Simulation summary

F-43m CdS(111)A on I222 Ag2BaSnS4(100) | r²SCAN+rVV10 with HSE06 band edges | valence offset (film less substrate): -1.42 eV | conduction offset (film less substrate): -0.629 eV